Task: estimate the HSE06 result for the (10-11) surface of Sr4SnO6 [R-3c] (ending in O over 2 Sr, from the bulk band edges).
Answer: conduction band minimum below the vacuum level -0.01 eV

Task: estimate the HSE06 result for the (10-12) surface of trigonal MgSiTeO$_6$ [No. 163] (2 O termination above O, from the bulk band edges).
Answer: IP 9.35 eV

Task: estimate the r2SCAN+rVV10 result for a disordered solid solution of Pb$_{0.733}$Sc$_{0.267}$Se [No. 225] (remark: The cell didn't keep the structure that is given, since its atoms moved up to 1.1 Å from their sites and it was strained by 9%, so its values are those of a distorted form).
Answer: mean bond length d$_{av}$(Pb–Se) 3.22 Å and mean bond length d$_{av}$(Sc–Se) 2.77 Å

Task: estimate the HSE06 result for a random alloy of YNiSb0.743Bi0.257 [F-43m].
Answer: calculated bandgap 0.41 eV